| Formula | Symmetry | Case | Method | Remark | Mean dopant–neighbour distance over the 7 closest atoms [Å] |
|---|---|---|---|---|---|
| B20 NiSi | No. 198 | C atom occupying a Si lattice site, 1 in 16 | DFT (r2SCAN) | doubtful: the result may have an error that comes from the set-up or the analysis | 2.328 |